Computed values

HfAs2 in Pnma; r²SCAN; enthalpy of formation -0.84 eV/atom
OSbSc3 in Pm-3m; r²SCAN+rVV10; enthalpy of formation -1.64 eV/atom
TaTi2Tl in P4/mmm; r²SCAN; enthalpy of formation -0.04 eV/atom
CaIr2Zr2 in I4/mmm; r²SCAN; enthalpy of formation -0.78 eV/atom
Se3TeZn4 in P-43m; HSE06+D3; enthalpy of formation -0.74 eV/atom
Bi3LuO6 in R-3; r²SCANh; enthalpy of formation -1.83 eV/atom
CoSb2Ti5 in I4/mcm; r²SCAN; enthalpy of formation -0.47 eV/atom
FeLa6Sn2 in Fm-3m; r²SCAN; enthalpy of formation -0.47 eV/atom
AcZn in Pm-3m; r²SCAN; enthalpy of formation -0.27 eV/atom
2H-AlAuO2; r²SCAN+U+rVV10; enthalpy of formation -2.15 eV/atom
In2MgS4 in P4_122; r²SCAN+rVV10; enthalpy of formation -1.05 eV/atom
Cd2STe in P-4m2; r²SCAN+rVV10; enthalpy of formation -0.61 eV/atom
CoGe2Sc2 in C2/m; r²SCAN; enthalpy of formation -0.76 eV/atom
N2OZr6 in P-31m; r²SCAN+rVV10; enthalpy of formation -1.61 eV/atom
Al2LiY3 in P-3m1; r²SCAN; enthalpy of formation -0.33 eV/atom
K4O12Zr5 in P-3m1; r²SCAN; enthalpy of formation -3.20 eV/atom
Ag8Mg16Ga7AlTe32 in I-42m; HSEsol; enthalpy of formation -0.69 eV/atom
Ca11MgO16Sr4 in I4/mmm; r²SCAN0; enthalpy of formation -3.05 eV/atom
orthorhombic O5TiY2 in Pnma; PBEsol; enthalpy of formation -3.53 eV/atom
Sb4Se7Sn in P-3m1; HSE06+D3; enthalpy of formation -0.29 eV/atom
AsGa3Se2Te in Cm; r²SCAN+rVV10; enthalpy of formation -0.52 eV/atom
B3Pd7 in P6_3mc; r²SCAN+rVV10; enthalpy of formation -0.25 eV/atom
Hf36P in P-3m1, nonmagnetic calculation; r²SCAN; enthalpy of formation -0.05 eV/atom
Sr4BiNbV6O22 in P1; r²SCAN; enthalpy of formation -2.79 eV/atom